DFT results

Compound & Symmetry & Theory & Static dielectric constant \\
\hline
Sr2HFBr2 & P-4m2 & GGA-PBEsol & 9.3 \\